Computed values

- C22H16F6O2S2 (space group P-1): r²SCAN + spin-orbit coupling SOC-corrected r2SCAN band gap 2.40 eV
- PrFeSi<sub>2</sub> (space group Cmcm, No. 63): r²SCAN formation enthalpy -0.57 eV per atom
- Mg<sub>2</sub>Au<sub>4</sub>Zn<sub>3</sub> (space group C2/m, No. 12): r²SCAN ρλ product along the least favorable axis 11.4 ×10⁻¹⁶ Ω m²
- WMo (space group P2<sub>1</sub>/m, No. 11): r²SCAN average interband dielectric loss factor ε″ over the 800–2500 nm band 21
- Cs<sub>4</sub>SBrF (space group P2<sub>1</sub>/m, No. 11): r²SCAN+rVV10 splitting of the top two valence bands 0.00 eV
- Y<sub>2</sub>CO (space group R-3m, No. 166): r²SCAN mean Bader charge on yttrium atoms 1.89 e, mean Bader charge on carbon atoms -2.26 e, mean Bader charge on oxygen atoms -1.53 e
- CaCl6MnNa2 (space group R3): r²SCAN+U+rVV10 N<sub>V</sub> (300 K) 5e+20 cm⁻³, ΔE to next VB (same spin) 0.00 eV, depth of the opposite-spin valence-band top below the VBM 0.79 eV
- Ca<sub>3</sub>Cr<sub>2</sub>Si<sub>4</sub>O<sub>14</sub> (space group C2/c, No. 15): r²SCAN+U theoretical minimum direct band gap 2.82 eV
- NaMn<sub>5</sub>Br<sub>12</sub> (space group C2/m, No. 12): r²SCAN+U+rVV10 formation enthalpy -1.23 eV per atom
- CaZr2IrO8 (space group Cmmm): r²SCAN average volume per atom 12.8 Å^3/atom
- Ni<sub>14</sub>AlSi (space group P4/mmm, No. 123): r²SCAN mean Bader charge on nickel atoms -0.18 e, mean Bader charge on aluminum atoms 2.08 e, mean Bader charge on silicon atoms 0.40 e
- LaPd<sub>2</sub>Ag (space group R-3m, No. 166): r²SCAN absorption cross section per unit volume of a small sphere in water from 400 to 700 nm 19 μm²/μm³, absorption cross section per unit volume of a small sphere in water from 700 to 1350 nm 7.8 μm²/μm³